Calculated properties

Q: What does DFT (PBE) give for NaNbS₂ in P6₃/mmc (-0.75% biaxial strain parallel to (0001))?
A: The wavenumber of the lowest-lying optical phonon at the Brillouin zone centre (negative if imaginary) is 51.95 cm⁻¹.

Task: estimate the PET-OMat-S (machine-learned potential) result for CuBiTe₂ in R3m.
Answer: wavenumber of the lowest-lying optical phonon at the Brillouin zone centre (negative if imaginary) 20.07 cm⁻¹